HSE06 run on NaZr2N3 in P-3m1 finished: formation energy from the elements = -1.48 eV per atom